At the r²SCAN+U level, rhombohedral Sc₃CrO₆ in #148 shows a VBM offset between the two spin channels of 1.34 eV and a CBM offset between the two spin channels of 0.25 eV. According to HSE06 hybrid DFT, orthorhombic Mn₂OF₃ in #63 has a maximum absolute site-projected moment within Mn spheres of 4.09 μ_B. At the r2SCAN meta-GGA level, tetragonal Hf₂Ni₂Cu₂InAl in #115 shows a reflectance (λ = 450 nm) of 38 %, a reflectance (λ = 550 nm) of 39 %, a reflectance (λ = 633 nm) of 48 % and a reflectance (λ = 650 nm) of 49 %. At the HSE06 hybrid DFT level, rhombohedral MgNi₂WO₆ in #146 shows a maximum absolute site-projected moment within Ni spheres of 1.69 μ_B.